Calculated properties

HSE06 ΔSCF on r2SCAN geometries run on a-In-Zn-O (cation ratio In:Zn = 1:5), Zn atom (neighbours O at 1.93, 1.96 and 2.00 Å; H at 1.72 Å; nearest metal Zn at 2.65 Å; 1.72 Å from the defect) at interstitial H (charge -1; as H on metal; nearest metals Zn at 1.7 Å, Zn at 1.9 Å, Zn at 2.3 Å, Zn at 2.6 Å and Zn at 3.1 Å) (remark: not checked against measurements; a learned potential made the glass; usually not the lowest form at this charge; without the cell's charged background, about 0.2 eV higher per unit of positive charge) finished: core-level Zn 2p binding-energy shift (relative to its element's mean in the defect-free film) = 0.27 eV
LAK ΔSCF on r2SCAN geometries run on amorphous InGaZnO_x (In/Ga/Zn molar ratio 2/1/2), Zn atom (with a share of the trapped electrons; neighbours O at 2.02, 2.07 and 2.08 Å; nearest metal Zn at 2.51 Å; 1.6 Å from the defect) at an O vacancy (charge 0; the missing O was bonded to 2 In and 2 Zn; nearest metals Zn at 1.6 Å, Zn at 1.7 Å, In at 1.9 Å, In at 2.6 Å and Ga at 3.4 Å) (remark: not checked against measurements; a learned potential made the glass) finished: core-level Zn 2p binding-energy shift (relative to its element's mean in the defect-free film) = 0.20 eV
HSE06 ΔSCF on r2SCAN geometries run on a-InGaZnO4 cooled at a rate of 270 × 10¹² K/s, Zn atom (neighbours O at 1.93, 2.01 and 2.02 Å; H at 1.65 Å; nearest metal Zn at 2.98 Å; 1.65 Å from the defect) at an O vacancy holding one H (charge +1; as H on metal; the missing O was bonded to 1 In and 2 Zn; nearest metals Zn at 1.8 Å, In at 2.2 Å, Zn at 2.3 Å, In at 2.8 Å and Ga at 3.1 Å) (remark: not checked against measurements; a learned potential made the glass; includes a lasting rearrangement of the glass; without the cell's charged background, about 0.2 eV higher per unit of positive charge) finished: core-level Zn 2p binding-energy shift (relative to its element's mean in the defect-free film) = 0.27 eV
r2SCAN ΔSCF run on a-Ga-Zn-O (cation ratio Ga:Zn = 1:5), Zn atom (with a share of the trapped electrons; neighbours O at 1.95, 1.98 and 2.08 Å; nearest metal Ga at 2.40 Å; 4.55 Å from the defect) at interstitial H (charge -1; as a hydroxyl; nearest metals Zn at 2.2 Å, Ga at 2.3 Å, Zn at 2.5 Å, Zn at 2.6 Å and Zn at 2.7 Å) (remark: not checked against measurements; a learned potential made the glass; metals trap two of the electrons, and in HSE06 such forms are almost never as stable as charge +1; includes a lasting rearrangement of the glass; without the cell's charged background, about 0.2 eV higher per unit of positive charge) finished: core-level Zn 2p binding-energy shift (relative to its element's mean in the defect-free film) = -0.11 eV
r2SCAN ΔSCF run on a-In-Zn-O (cation ratio In:Zn = 1:3), Zn atom (neighbours O at 1.82, 1.84 and 1.96 Å; nearest metal Zn at 2.68 Å; 2.73 Å from the defect) at an O vacancy (charge +2; the missing O was bonded to 1 In and 3 Zn; nearest metals In at 2.1 Å, Zn at 2.3 Å, Zn at 2.7 Å, Zn at 3.1 Å and Zn at 3.2 Å) (remark: not checked against measurements; a learned potential made the glass; without the cell's charged background, about 0.2 eV higher per unit of positive charge) finished: core-level Zn 2p binding-energy shift (relative to its element's mean in the defect-free film) = 0.61 eV
LAK ΔSCF on r2SCAN geometries run on amorphous InGaZnO_x (In/Ga/Zn molar ratio 1/1/2), metal with a share of the trapped electrons at an O vacancy (charge 0) (remark: not checked against measurements; a learned potential made the glass; some sites may ionize in a larger cell; most sites include a lasting rearrangement of the glass) finished: core-level Zn 2p binding-energy shift (relative to its element's mean in the defect-free film, mean over 5 sites where that is Zn) = -0.18 eV, core-level Zn 2p binding-energy shift (relative to its element's mean in the defect-free film, lowest of 5 sites where that is Zn) = -0.54 eV, core-level Zn 2p binding-energy shift (relative to its element's mean in the defect-free film, highest of 5 sites where that is Zn) = 0.30 eV, scatter (1σ) of the core-level Zn 2p binding-energy shift (over 5 sites where that is Zn) = 0.37 eV
r2SCAN ΔSCF run on amorphous InGaZnO_x (In/Ga/Zn molar ratio 5/1/6), Zn atom (with a share of the trapped electrons; neighbours O at 1.93, 2.03 and 2.08 Å; nearest metal In at 2.59 Å; 4.19 Å from the defect) at interstitial H (charge -1; as a hydroxyl; nearest metals In at 2.6 Å, Zn at 2.6 Å, In at 2.7 Å, Zn at 2.7 Å and In at 2.8 Å) (remark: not checked against measurements; a learned potential made the glass; the structure isn't a minimum in HSE06; it may ionize in a larger cell; metals trap two of the electrons, and in HSE06 such forms are almost never as stable as charge +1; without the cell's charged background, about 0.2 eV higher per unit of positive charge) finished: core-level Zn 2p binding-energy shift (relative to its element's mean in the defect-free film) = 0.11 eV
HSE06 ΔSCF on r2SCAN geometries run on wurtzite ZnO in P63mc, #186, (Li_Zn + S_O) complex, charge -1, atom: Zn with 3 O at 1.97 to 1.98 Å and 1 S at 2.23 Å, 2.2 Å from the defect (remark: such values missed their lab check, which had only other elements) finished: core-level Zn 2p binding-energy shift (relative to the perfect crystal) = -0.38 eV
LAK ΔSCF on r2SCAN geometries run on amorphous InGaZnO_x (In/Ga/Zn molar ratio 4/2/3), Zn atom (neighbours O at 1.91, 1.98, 1.98 and 2.00 Å; nearest metal Zn at 2.80 Å), no defects, quench #4 (remark: not checked against measurements; a learned potential made the glass) finished: core-level Zn 2p binding-energy shift (relative to its element's mean in the defect-free film) = 0.26 eV
HSE06 ΔSCF on r2SCAN geometries run on amorphous InGaZnO_x (In/Ga/Zn molar ratio 1/1/4), Zn atom (neighbours O at 1.88, 1.89 and 1.93 Å; nearest metal Ga at 2.77 Å; 2.05 Å from the defect) at an O vacancy (charge +2; the missing O was bonded to 1 In and 3 Zn; nearest metals Zn at 1.9 Å, Zn at 2.1 Å, In at 2.2 Å, Zn at 2.5 Å and Zn at 3.6 Å) (remark: not checked against measurements; a learned potential made the glass; without the cell's charged background, about 0.2 eV higher per unit of positive charge) finished: core-level Zn 2p binding-energy shift (relative to its element's mean in the defect-free film) = 1.13 eV
r2SCAN ΔSCF run on amorphous InGaZnO_x (In/Ga/Zn molar ratio 1/3/6), Zn atom (neighbours O at 2.01, 2.04, 2.05 and 2.33 Å; H at 1.64 Å; nearest metal Zn at 2.67 Å; 1.64 Å from the defect) at interstitial H (charge -1; as H on metal; nearest metals Zn at 1.6 Å, Zn at 1.7 Å, Zn at 2.7 Å, Zn at 3.0 Å and Zn at 3.0 Å) (remark: not checked against measurements; a learned potential made the glass; usually not the lowest form at this charge; without the cell's charged background, about 0.2 eV higher per unit of positive charge) finished: core-level Zn 2p binding-energy shift (relative to its element's mean in the defect-free film) = 0.38 eV
HSE06 ΔSCF on r2SCAN geometries run on amorphous In-Ga-Zn oxide (In:Ga:Zn = 5:1:3), Zn atom (neighbours O at 1.95, 1.95, 1.95 and 2.05 Å; nearest metal In at 2.92 Å), defect-free, quenched sample 1 (remark: not checked against measurements; a learned potential made the glass) finished: core-level Zn 2p binding-energy shift (relative to its element's mean in the defect-free film) = 0.18 eV
r2SCAN ΔSCF run on amorphous In-Ga-Zn oxide (In:Ga:Zn = 10:1:1), Zn atom (neighbours O at 2.05, 2.11, 2.12, 2.17 and 2.23 Å; H at 1.82 Å; nearest metal In at 2.89 Å; 1.82 Å from the defect) at interstitial H (charge -1; as H on metal; nearest metals Zn at 1.8 Å, In at 2.0 Å, In at 2.1 Å, Zn at 3.2 Å and In at 3.3 Å) (remark: not checked against measurements; a learned potential made the glass; usually not the lowest form at this charge; without the cell's charged background, about 0.2 eV higher per unit of positive charge) finished: core-level Zn 2p binding-energy shift (relative to its element's mean in the defect-free film) = 0.02 eV
LAK ΔSCF on r2SCAN geometries run on amorphous InGaZnO_x (In/Ga/Zn molar ratio 2/1/1), Zn atom (neighbours O at 1.87, 2.06, 2.20 and 2.20 Å; H at 1.90 Å; nearest metal Ga at 2.85 Å; 1.9 Å from the defect) at an O vacancy holding two H (charge 0; as two H on metals; the missing O was bonded to 2 In and 2 Zn; nearest metals Zn at 2.0 Å, In at 2.1 Å, In at 2.2 Å, Zn at 2.5 Å and Zn at 3.4 Å) (remark: not checked against measurements; a learned potential made the glass) finished: core-level Zn 2p binding-energy shift (relative to its element's mean in the defect-free film) = 0.59 eV
PBEsol ΔSCF on HSE06 geometries run on amorphous InGa3Zn2O8 with an amorphous HfO2 overlayer, Zn atom (bonded to 4 O at 1.89 to 2.12 Å; 6.2 Å into the amorphous InGa3Zn2O8 from the interface) in a stack (remark: atoms' shifts narrowly missed their lab check; one small model of the interface) finished: core-level Zn 2p binding-energy shift (relative to the mean line inside the amorphous InGa3Zn2O8) = 0.29 eV, initial-state part of the Zn 2p shift (relative to the mean line inside the amorphous InGa3Zn2O8) = 0.31 eV, final-state (screening) part of the Zn 2p shift (relative to the mean line inside the amorphous InGa3Zn2O8) = -0.02 eV
PBEsol ΔSCF on HSE06 geometries run on amorphous Al2O3 on amorphous In3GaZn2O8, Zn atom (bonded to 2 O at 1.92 to 2.04 Å and 1 In at 2.60 Å; 1.5 Å from the defect's centre; 2.5 Å into the amorphous In3GaZn2O8 from the interface) at an O vacancy (charge 0; 2.8 Å into the amorphous In3GaZn2O8 from the interface) in a stack (remark: atoms' shifts narrowly missed their lab check; one small model of the interface; includes a wider rearrangement of the stack) finished: core-level Zn 2p binding-energy shift (relative to the mean line inside the amorphous In3GaZn2O8 without the defect) = 0.11 eV, initial-state part of the Zn 2p shift (relative to the mean line inside the amorphous In3GaZn2O8 without the defect) = 0.74 eV, final-state (screening) part of the Zn 2p shift (relative to the mean line inside the amorphous In3GaZn2O8 without the defect) = -0.63 eV